Calculated properties

- AuPbBi in P3m1, +1% biaxial strain in the (0001) plane: DFT-PBEsol average volume per atom 28.3 A^3/atom
- CdZn2STe2 in C222, -2% biaxial strain in the (001) plane: DFT (LDA) density of states within about 0.2 eV of the Fermi energy 0.019 states/eV per atom, strain energy E_s 5.245 meV atom⁻¹, direction-averaged in-plane stress σ_ip (positive for tension) -1.833 GPa
- Ca2Sr2SiGe in P-4m2: DFT-r2SCAN incompressibility 34 GPa
- PtGe4S2Te3 in Cm: DFT-PBEsol mean bond length between the Pt site and its 6 nearest neighbours 2.649 Å
- Mg2Sc2Li in I4/mmm, +1% biaxial strain in the (100) plane: DFT-r2SCAN cell length c 18.79 Å, crystallographic density D_x 2.147 g/cm³, nearest-neighbor distance averaged over all atoms 3.017 Å, shortest Sc–neighbor distance in the first coordination shell 2.980 Å, maximum distance from Sc to its first-shell neighbors 3.494 Å, ε_zz (z normal to the (100) plane) -0.967 %
- ordered Nb0.125Ta0.875 in P4/mmm: MACE-MPA-0 (machine-learned potential) heat of formation 0.00 eV atom⁻¹
- C6H16I2N2Pd in C2/c, at 3 GPa: r2SCAN+rVV10 maximum distance from Pd to its first-shell neighbors 2.107 Å, relative volume change -12.92 %
- VTaNbN3 in P3m1, at 3 GPa: revTPSS theoretical bandgap 0.00 eV